compound	system	theory	remark	result
perovskite-type SrHfO3 with 2 Al on the Hf sublattice and 1 vacancy on the O sublattice per 8 formula units	lowest arrangement found, stress-free, space group Amm2, pseudocubic axes a ≤ b ≤ c	PBEsol on r²SCAN+rVV10 geometries	not checked against measurements	average Born effective charge of Al along the a axis 3.61 e; average Al Born charge Z* parallel to b 3.61 e; site-averaged BEC of Al along c 2.11 e; average Born effective charge of O along the a axis -2.61 e; average O Born charge Z* parallel to b -2.61 e; site-averaged BEC of O along c -2.56 e
rutile-phase TiO2 containing 1 Al in place of Ti and 1 F in place of O per 8 formula units	lowest arrangement found, (110) film at +2% biaxial strain, space group P1, the ideal rutile cell's axes a ≤ b	PBEsol on r²SCAN+rVV10 geometries	not checked against measurements	average Born effective charge of Al along the a axis 3.56 e; average Al Born charge Z* parallel to b 3.60 e; site-averaged BEC of Al along c 3.90 e; average Born effective charge of Ti along the a axis 5.64 e; average Ti Born charge Z* parallel to b 5.65 e; site-averaged BEC of Ti along c 6.63 e